DFT results

Compound, Space group, Functional, Result
LiGaZrCl6, P-31c, r2SCAN+rVV10 shifted to the HSE06 gap, refractive index at 589 nm (across c) 2.05; refractive index at 589 nm (along c) 2.09
FrSrSb, P4/nmm, r2SCAN+rVV10 shifted to the HSE06 gap, refractive index at 589 nm (across c) 3.15; refractive index at 589 nm (along c) 3.58
MnTcBr6, P-31m, r2SCAN+U+rVV10 shifted to the HSE06 gap, refractive index at 589 nm (across c) 2.44; refractive index at 589 nm (along c) 2.70
chromium antimonate, I-4m2, r2SCAN+U shifted to the HSE06 gap, refractive index at 589 nm (across c) 2.06; refractive index at 589 nm (along c) 2.05
Cs2KReO4, I-4, r2SCAN shifted to the HSE06 gap, refractive index at 589 nm (across c) 1.95; refractive index at 589 nm (along c) 1.89
Na5MnS4, Pmmn, r2SCAN shifted to the HSE06 gap, refractive index at 589 nm (along a) 2.12; refractive index at 589 nm (along b) 2.15; refractive index at 589 nm (along c) 2.47
Pb5O4(SO4), P21/c, r2SCAN shifted to the HSE06 gap, refractive index at 589 nm (along b) 2.19; refractive index at 589 nm (at 14° from c) 2.22; refractive index at 589 nm (at 13° from a) 2.23
Na2CdF4, Pbam, r2SCAN shifted to the HSE06 gap, refractive index at 589 nm (along a) 1.43; refractive index at 589 nm (along b) 1.44; refractive index at 589 nm (along c) 1.45
RbTaS3, P21/m, r2SCAN+rVV10 shifted to the HSE06 gap, refractive index at 589 nm (nearly perpendicular to the ab plane) 2.48; refractive index at 589 nm (at 5° from a) 2.55; refractive index at 589 nm (along b) 3.37
Ca2MgSb2, P21/c, r2SCAN+rVV10 shifted to the HSE06 gap, refractive index at 589 nm (at 41° from a) 3.82; refractive index at 589 nm (at 38° from c) 3.86; refractive index at 589 nm (along b) 3.87
ZnV3(P2O7)2, P21/c, r2SCAN+U shifted to the HSE06 gap, refractive index at 589 nm (nearly perpendicular to the ab plane) 1.78; refractive index at 589 nm (at 6° from a) 1.81; refractive index at 589 nm (along b) 1.82
CaAgBiF6, P42nm, r2SCAN shifted to the HSE06 gap, refractive index at 589 nm (across c) 1.59; refractive index at 589 nm (along c) 1.63